DFT results

## MnNb31N32 [Pm-3m]
r2SCAN results
volume: 10.7 Å³/atom

## Sc3CO2 [C2/m]
r2SCAN results
bulk modulus: 181 GPa

## rhombohedral dibismuth triselenide [R-3m], (0001) surface
band alignment in G0W0 (on r²SCAN's bands) results
ionisation energy by G0W0: 6.25 eV
electron affinity by G0W0: 5.40 eV

## AcSi2 [I41/amd], (105) surface
r2SCAN results
work function: 3.42 eV

## dipotassium ditungstate (K2W2O7) [P21/c]
HSE06 results
computed band gap: 3.82 eV

## AsPO5 [P212121]
HSE06 results
computed least direct gap: 4.57 eV
computed band gap with spin-orbit coupling: 4.54 eV

## Li3LaPd2 [P6/mmm]
r2SCAN results
mean energy of a set of vacancies: 0.99 eV

## CuPS [Pnma]
HSE06 results
computed least direct gap: 0.73 eV
density: 3.98 g/cm³
energy above competing phases: 20 meV/atom